Computed values

With RPBE, we obtain for Ru segregated to the Σ3 (111)[1-10] symmetric tilt GB in body-centred cubic W (areal solute density 1.44 atoms/nm²) (remark: the same calculation in r2SCAN missed its lab check) an impurity segregation energy at its preferred segregation site, relative to its preferred site in bulk tungsten (negative if bound) of -1.40 eV.